Simulation summary

MS2 gives Hf2TiNiSi4 (space group Pm) (remark: doubtful: it includes the strain energy of another functional's geometry) an enthalpy of mixing ΔH_mix from the Pm end members Ti3NiSi4 and Hf3NiSi4 of 11.56 meV atom⁻¹.